With B3LYP-D4/C-PCM, we obtain for the transition state in the aqueous cleavage of the Ge-H bond of Ge(GeH3)3-H (a cluster model of germanium) by F⁻ with NH4⁺ (3 further explicit waters, etchant at 1 mol/L, its parts already together, direct path with no adduct; at this point: Ge-F forms, Ge-H breaks and H transfer) a Ge–H distance to the leaving group of 1.976 Å, an imaginary frequency magnitude of 531 cm-1, a r(Ge–F, forming) of 2.019 Å and an angle θ between the incipient bond and the bond to the leaving group (LG) of 177 deg.

With ωB97X-D3(BJ), we obtain for the gas-phase oxidative addition Ru(CH3)Cp(CO) + GeH4 → RuH(GeH3)(CH3)Cp(CO) a Ge···H separation in the product after cleavage of this bond of 2.08 Å, a product Mayer bond order for the broken germanium–hydrogen bond of 0.18, a r(Ru–Ge) for the bond formed in the product of 2.44 Å, a Mayer bond order of the product's new ruthenium–germanium bond of 0.79, a r(Ru–H) for the bond formed in the product of 1.59 Å and a Mayer bond order of the product's new ruthenium–hydrogen bond of 0.71.

With ωB97X-D3(BJ), we obtain for TS(MoCl4 + GeH4 → MoH(GeH3)Cl4, gas-phase oxidative addition) (singlet-state reaction) a r_Ge–H (breaking bond) of 2.03 Å, a Mayer bond index of the breaking Ge···H bond of 0.13, a length of the developing molybdenum–germanium bond of 2.60 Å, a Mayer bond order of the incipient Mo···Ge bond of 0.76, a length of the developing molybdenum–hydrogen bond of 1.65 Å and a Mayer bond order of the incipient Mo···H bond of 0.78.